PdAuIn₄ (space group P4/mmm) by PBEsol -> lowest zone-center optical phonon frequency (negative if imaginary) 67.23 cm^-1
Ba₃Sr₅Bi₈O₂₀ (space group Pm) by HSE06 (remark: doubtful: it includes the strain energy of another functional's geometry) -> ΔE_mix vs. Pnma Sr₂Bi₂O₅ and Pnma Ba₂Bi₂O₅ 2.138 meV atom⁻¹
PtNiSb4 (space group P2/m), (110) surface, 9.5 Å film by r2SCAN -> E_surf 0.68 J/m^2
InGa6Sb7 (space group R3m), neutral Cu interstitial, 42-atom cell, from the pure elements by MS1 (remark: doubtful: it includes the strain energy of another functional's geometry) -> formation energy E_f 1.25 eV
monocalcium aluminate (CaAl₂O₄) (space group P2₁/m), Mo_{Ca} center, 1 in 4 by PBEsol -> M_tot per cell 4 μB, largest atomic spin magnetic moment 2.286 μB
Mn₂CuAs₂O₈ (space group P-1), neutral V_{O} center (site 4 of 4), 26-atom cell by r2SCAN -> calculated widest gap in the density of states around EF 1.392 eV, calculated HOMO-LUMO gap 0.297 eV
BaLuAuTe3 (space group Cmcm) by optPBE-vdW -> directionally averaged hole effective mass (harmonic mean) 0.287 mₑ
Zr₂AgAl₂(100) surface (space group P4/mbm), 9.9 Å film by HSE06 -> near-Fermi-level density of states (DOS, window half-width ≈ 0.2 eV) 0.493 states/eV per atom
NiNb₂S₆ (space group C2/m), two-dimensional structure, 2 layers by HSE06 -> E_vac − EF 5.84 eV
MgSc3In2 (space group P-3m1), (10-10) surface, 8.6 Å film by HSE06 (remark: doubtful: it includes the strain energy of another functional's geometry) -> E_surf 1.25 J/m^2
Zr₃Ti₃NiSb₂ (space group P31m), neutral V_{Ti} center, 27-atom cell, from the pure elements by PET-OMat-S (machine-learned potential) -> formation energy E_f 2.30 eV
Ir₂PtNiAl₄ (space group P4mm), Co_{Ir} center (8-fold site), 1 in 8 by PBEsol -> substitutional energy 0.68 eV